Calculations on germanium carbide (GeC) in R-3m with GFN1-xTB (tight binding) yield an atomic volume of 12.9 Å3/atom.
With GGA-PBEsol, we obtain for ferroelectric lithium metatantalate in R3c (uniaxial ε_[11-20] = +1%, ε⊥ = 0) a mean nearest-neighbour distance of 1.949 angstrom, a shortest O–X distance (X in the first shell) of 1.922 angstrom and a longest O–neighbour distance in the first coordination sphere of 2.302 angstrom.
Calculations on NaSbTe2 in P3m1 with LAK (remark: doubtful; without LO-TO splitting) yield a maximum zone-center phonon frequency (no LO-TO splitting) of 186 cm⁻¹.
Calculations on ordered Ge0.125Si0.875 in Pm (uniaxial ε_[001] = +2.4%, ε⊥ = 0) with AM05 (remark: doubtful: the gap is so narrow that the bands may be crossed or inverted) yield a calculated direct band gap of 0.415 eV.
With GGA-PBE, we obtain for Mo4W3 in Fmmm (biaxially strained by -1.6% in the (001) plane) a longest W–neighbour distance in the first coordination sphere of 2.771 angstrom and an out-of-plane strain normal to (001) of 1.437 %.
With GGA-PBEsol, we obtain for MnFeCoNi in Pmm2 (remark: not the ground state) a density of electronic states g(E) within roughly 0.2 eV on either side of the Fermi level of 1.216 states/eV per atom, an average vF of 2.260 10⁵ m/s, a spin polarization P close to the Fermi level of 31.82 %, a maximum atom-resolved spin moment of 2.126 Bohr magnetons, an orientationally averaged unscreened plasma frequency of 4.713 eV and a ρ0λ averaged over transport directions of 6.971 10⁻¹⁶ Ω m².
With r²SCAN, we obtain for Cu6MoNb in P-6m2 (at 4 GPa) a lattice parameter a of 5.340 angstrom, a lattice constant c of 4.115 angstrom, a density of 9.316 g/cm3, a mean nearest-neighbour distance of 2.554 angstrom, a shortest Nb–X distance (X in the first shell) of 2.618 angstrom and a longest Nb–neighbour distance in the first coordination sphere of 2.670 angstrom.
With LDA+U, we obtain for zinc tin trioxide (ZnSnO3) in R32 (remark: without LO-TO splitting) a maximum zone-center phonon frequency (no LO-TO splitting) of 666 cm⁻¹.
Calculations on BiNbO8Sr4 in C2/m with SevenNet-l3i5 (machine-learned potential) yield a GH of 40.40 GPa and an isotropic Young's modulus in the Voigt–Reuss–Hill (VRH) scheme of 104.8 GPa.
Calculations on CuGaO6Ti2 in P4/mmm with MACE-MPA-0 (machine-learned potential) (remark: without LO-TO splitting) yield a maximum zone-center phonon frequency (no LO-TO splitting) of 783 cm⁻¹.
With GGA-PBEsol, we obtain for HfK2MoO6 in P4/mmm an atomic volume of 12.9 Å3/atom.
Calculations on FeMnNi9Pt in Amm2 ((001)-plane biaxial strain: +2.4%, cell clamped out of plane) with SevenNet-0 (machine-learned potential) yield a strain-induced change in total energy of 16.94 meV per atom and a half-trace of the in-plane stress tensor (compression negative) of 9.368 GPa.
With GGA-PBEsol, we obtain for CoNi3Si4 in Pm (uniaxial ε_[010] = +3%, ε⊥ = 0) a density of electronic states g(E) within roughly 0.2 eV on either side of the Fermi level of 0.293 states/eV per atom.
Calculations on InN3Sc2 in I4/mmm with PET-MAD-S 1.6 (machine-learned potential) (remark: without LO-TO splitting) yield a maximum zone-center phonon frequency (no LO-TO splitting) of 581 cm⁻¹.
With PET-OMAD-S (machine-learned potential), we obtain for Li2Nb3S6Te in Amm2 a formation enthalpy of -1.18 eV/atom.
Calculations on MgSiN2 in R3m with PET-MAD-S 1.6 (machine-learned potential) yield a formation enthalpy of -1.03 eV/atom.